## InTaO4 (indium tantalate) (Cmmm, no. 65)
HSE06 results
computed minimum direct energy gap: 4.131 eV